wurtzite AlN (P63mc), Ti on Al's site next to Y on Al's site, charge -1, spin 1, about Cs symmetry, nucleus: Al with 4 N at 1.84 to 1.90 Å, 3.15 Å from the atom with the most spin, mean of 2 alike by PBEsol on HSE06 geometries (remark: the isotropic part lacks core polarization) -> isotropic component of the aluminum-27 hyperfine interaction 4.92 MHz, axial part b of the aluminum-27 hyperfine interaction (A∥ = A_iso + 2b) 0.50 MHz
α-Al2O3 (R-3c), interstitial Rh, charge 0, spin 1/2, about C1 symmetry, nucleus: Al with 6 O at 1.85 to 1.97 Å, 3.99 Å from the atom with the most spin by DD-PBE0 on HSE06 geometries (remark: the isotropic part lacks core polarization) -> isotropic component of the aluminum-27 hyperfine interaction 14.1 MHz, axial part b of the aluminum-27 hyperfine interaction (A∥ = A_iso + 2b) 1.27 MHz
cubic yttrium(III) oxide (Ia-3, #206), Si_Y-Al_Y associate, charge 0, spin 1/2, on the Y site with 6 O at a mean 2.28 Å and the Y site with 6 O at a mean 2.28 Å, about C1 symmetry, nucleus: Al with 5 O at 1.84 to 2.08 Å, part of the defect, 5.55 Å from the atom with the most spin by r2SCAN on HSE06 geometries (remark: this charge is never the stable one; the isotropic part lacks core polarization) -> isotropic component of the aluminum-27 hyperfine interaction 3.12 MHz, axial part b of the aluminum-27 hyperfine interaction (A∥ = A_iso + 2b) 0.06 MHz
HfSiO4 (I41/amd), Al on Si's site next to interstitial H, charge -1, spin 1/2, about C1 symmetry, nucleus: Al with 4 O at 1.73 to 1.75 Å and 1 H at 1.93 Å, part of the defect, 1.93 Å from the atom with the most spin by HSE06 (remark: this charge is never the stable one; the isotropic part lacks core polarization) -> isotropic component of the aluminum-27 hyperfine interaction -25.8 MHz, axial part b of the aluminum-27 hyperfine interaction (A∥ = A_iso + 2b) 2.39 MHz
monoclinic HfO2 (P21/c), Al on Hf's site next to Nb on Hf's site, charge -1, spin 1/2, about C1 symmetry, nucleus: Al with 6 O at 1.85 to 2.11 Å, part of the defect, 3.77 Å from the atom with the most spin by HSE06 (remark: the isotropic part lacks core polarization) -> isotropic component of the aluminum-27 hyperfine interaction 2.92 MHz, axial part b of the aluminum-27 hyperfine interaction (A∥ = A_iso + 2b) 0.49 MHz
rutile SnO2 (P42/mnm), Al on Sn's site next to Sb on Sn's site, charge +1, spin 1/2, about C1 symmetry, nucleus: Al with 6 O at 1.85 to 2.12 Å, part of the defect, 2.12 Å from the atom with the most spin by r2SCAN on HSE06 geometries (remark: the isotropic part lacks core polarization) -> isotropic component of the aluminum-27 hyperfine interaction -13.2 MHz, axial part b of the aluminum-27 hyperfine interaction (A∥ = A_iso + 2b) 0.59 MHz
monoclinic zirconium oxide (P21/c, #14), Cl_O-Al_Zr associate, charge -1, spin 1/2, on the O site with 3 Zr at a mean 2.09 Å, about C1 symmetry, nucleus: Al with 5 O at 1.82 to 2.03 Å and 1 Cl at 2.33 Å, part of the defect, 4.64 Å from the atom with the most spin by DD-PBE0 on HSE06 geometries (remark: the isotropic part lacks core polarization) -> isotropic component of the aluminum-27 hyperfine interaction -0.28 MHz, axial part b of the aluminum-27 hyperfine interaction (A∥ = A_iso + 2b) 0.07 MHz
elemental silicon (Si), Se_Si-Al_Si associate, charge 0, spin 1/2, about C3v symmetry, nucleus: Al with 3 Si at 2.41 Å and 1 Se at 2.55 Å, part of the defect, 4.04 Å from the atom with the most spin by HSE06 (remark: probably depends on the cell's size; the isotropic part lacks core polarization) -> isotropic component of the aluminum-27 hyperfine interaction 1.80 MHz, axial part b of the aluminum-27 hyperfine interaction (A∥ = A_iso + 2b) 1.99 MHz
rutile germanium oxide (P42/mnm, #136), N_O-Al_Ge associate, charge +1, spin 1/2, about C1 symmetry, nucleus: Al with 5 O at 1.76 to 1.97 Å and 1 N at 1.89 Å, part of the defect, 1.89 Å from the atom with the most spin by DD-PBE0 on HSE06 geometries (remark: this charge is never the stable one; the isotropic part lacks core polarization) -> isotropic component of the aluminum-27 hyperfine interaction -14.1 MHz, axial part b of the aluminum-27 hyperfine interaction (A∥ = A_iso + 2b) 1.90 MHz